Simulation summary

compound & symmetry & method & result \\
\hline
rhombohedral AgCs$_2$Br & R3m, no. 160 & r²SCAN & average volume per atom 51.6 Å^3/atom \\
tetragonal Al$_2$ZnCu$_4$Ti & P4/mmm, no. 123 & r2SCAN+SOC & DOS within ~0.2 eV of E$_F$ 0.392 states/eV per atom \\